According to DFT (r2SCAN), LiSr$_{3}$NbO$_{6}$ (space group R$\bar{3}$c, #167) has a m$_{e}$* (∥ ab) of 2.1 mₑ and a conduction-band effective mass along c of 1.0 mₑ.
At the r2SCAN+rVV10 level, RbAuBr$_{3}$ (space group C2/m, #12) shows a conduction-band effective mass along c of 0.085 mₑ and a conduction-band effective mass along b of 0.25 mₑ.
According to r2SCAN+rVV10, C$_{12}$H$_{18}$O$_{2}$ (space group P$\bar{1}$, #2) has an electron effective mass at 4° from the b axis of 2.1 mₑ, an electron mass in a direction 14° away from the perpendicular to the b–c plane of 14 mₑ and an electron effective mass at 14° from c* of 36 mₑ.
According to r2SCAN+rVV10, Pb$_{6}$WO$_{6}$(BO$_{3}$)$_{2}$ (space group Cmcm, #63) has a conduction-band effective mass along c of 0.59 mₑ, a conduction-band effective mass along b of 0.79 mₑ and an effective electron mass in the a direction of 0.86 mₑ.
At the r2SCAN+rVV10 level, Cs$_{2}$ZrIBr$_{5}$ (space group I4mm, #107) shows a m$_{e}$* (∥ ab) of 2.4 mₑ and a conduction-band effective mass along c of 1.2 mₑ.
According to r2SCAN+rVV10, YbAtF (space group P4/nmm, #129) has a m$_{e}$* (∥ ab) of 0.20 mₑ and a conduction-band effective mass along c of 0.26 mₑ.
According to r2SCAN+rVV10, RbTaSiS5 (space group P-1) has an electron m* at 4° relative to the a axis of 0.17 mₑ and a conduction-band effective mass 18° off the ac-plane normal of 0.91 mₑ.
According to DFT (r2SCAN), Ca$_{3}$FeN$_{3}$ (space group Cmcm, #63) has a conduction-band effective mass along b of 2.2 mₑ, an effective electron mass in the a direction of 6.3 mₑ and a conduction-band effective mass along c of 6.8 mₑ.
According to r2SCAN+U+rVV10, Cs$_{3}$VCl$_{7}$ (space group P4/mbm, #127) has a m$_{e}$* (∥ ab) of 7.3 mₑ and a conduction-band effective mass along c of 3.1 mₑ.
At the r2SCAN+U+rVV10 level, TiOF (space group Pmmn) shows a conduction-band effective mass along b of 0.70 mₑ and an effective electron mass in the a direction of 4.6 mₑ.
According to DFT (r2SCAN), LaScGeO$_{5}$ (space group C2/c, #15) has a conduction-band effective mass along b of 0.53 mₑ, an electron effective mass along an axis tilted 11 degrees from [101] of 0.56 mₑ and an electron effective mass along an axis tilted 8 degrees from [10$\bar{1}$] of 0.67 mₑ.
According to DFT (r2SCAN), RbAg$_{2}$HfF$_{8}$ (space group C2/m, #12) has an electron effective mass along an axis tilted 17 degrees from [101] of 7.6 mₑ, a conduction-band effective mass along b of 19 mₑ and an electron effective mass along an axis tilted 16 degrees from [10$\bar{1}$] of 42 mₑ.
At the r2SCAN+rVV10 level, Na3BiO(OH)4·2H2O (space group P-1, #2) shows an electron effective mass along an axis tilted 17 degrees from [110] of 1.2 mₑ, an electron effective mass at 21° from the c axis of 2.0 mₑ and a conduction-band effective mass 25° off the ac-plane normal of 3.2 mₑ.
At the DFT (r2SCAN) level, Y2ReO5 (space group I4/m) shows a m$_{e}$* (∥ ab) of 1.9 mₑ and a conduction-band effective mass along c of 0.62 mₑ.
According to r2SCAN+rVV10, C$_{17}$H$_{17}$BrO$_{4}$ (space group P$\bar{1}$, #2) has an electron effective mass along an axis tilted 7 degrees from [110] of 5.7 mₑ and an electron effective mass at 4° from c* of 32 mₑ.
According to r2SCAN+rVV10, C$_{3}$H$_{6}$N$_{8}$ (space group P$\bar{1}$, #2) has an electron effective mass at 13° from c* of 7.3 mₑ, an electron effective mass along an axis tilted 2 degrees from [1$\bar{1}$0] of 9.9 mₑ and an electron effective mass along an axis tilted 14 degrees from [110] of 21 mₑ.
According to r2SCAN+U+rVV10, InCrSbF$_{6}$ (space group P1, #1) has an electron effective mass along an axis tilted 18 degrees from [1$\bar{1}$1] of 0.59 mₑ, an electron mass in a direction 19° away from the perpendicular to the b–c plane of 1.8 mₑ and an electron effective mass along an axis tilted 18 degrees from [011] of 3.4 mₑ.
According to DFT (r2SCAN), KSr$_{2}$F$_{6}$ (space group Immm, #71) has a conduction-band effective mass along b of 1.8 mₑ and an effective electron mass in the a direction of 6.0 mₑ.
According to DFT (r2SCAN), Ce$_{3}$GeO$_{8}$ (space group I$\bar{4}$2m, #121) has a m$_{e}$* (∥ ab) of 39 mₑ.
At the r2SCAN+rVV10 level, C26H20B2F8N8Pd (space group P-1) shows an electron effective mass along an axis tilted 9 degrees from [10$\bar{1}$] of 4.8 mₑ and a conduction-band effective mass 15° off the ac-plane normal of 25 mₑ.
According to DFT (r2SCAN), triclinic lithium titanyl phosphate has an electron effective mass along an axis tilted 14 degrees from [101] of 4.8 mₑ, an electron effective mass along an axis tilted 10 degrees from [1$\bar{1}$$\bar{1}$] of 6.7 mₑ and an electron effective mass along an axis tilted 22 degrees from [110] of 9.0 mₑ.
According to DFT (r2SCAN), KCd$_{2}$RhF$_{8}$ (space group P2/m, #10) has an electron effective mass along an axis tilted 3 degrees from [10$\bar{1}$] of 0.90 mₑ, an electron effective mass along an axis tilted 6 degrees from [101] of 2.8 mₑ and a conduction-band effective mass along b of 3.8 mₑ.
At the r2SCAN+rVV10 level, CaGeTe2 (space group R-3m) shows a m$_{e}$* (∥ ab) of 0.28 mₑ and a conduction-band effective mass along c of 0.82 mₑ.
At the DFT (r2SCAN) level, Ca$_{2}$Ta$_{2}$O$_{7}$ (calcium pyrotantalate) (space group Cmc2$_{1}$, #36) shows an effective electron mass in the a direction of 0.40 mₑ, a conduction-band effective mass along c of 1.2 mₑ and a conduction-band effective mass along b of 2.4 mₑ.